DFT results

BaAg2Al2 (space group I4/mmm)
functional: r²SCAN
average DOS within approximately ±0.2 eV of the Fermi level: 0.528 states/eV per atom

AlInN2 (space group Pmm2), Sc_In center (site 1 of 2), site fraction 1/12
functional: PET-OMat-S (machine-learned potential)
substitutional energy: -3.58 eV